First-principles data

We ran optPBE-vdW on orthorhombic LaPdAs (lanthanum palladium arsenide) (Cmcm, orthorhombic) and found that its volume is 22.9 Å³/atom.

We ran HSE06 hybrid DFT on a neutral Br vacancy in BaH2O7Br2 (C2/c) (24-atom cell) and found that its computed widest gap in the density of states around E_F is 3.401 eV, its computed energy of the lowest unoccupied state relative to the highest occupied state is 3.401 eV, its total magnetization of the cell is 1 Bohr magnetons and its maximum local spin moment is 0.338 Bohr magnetons.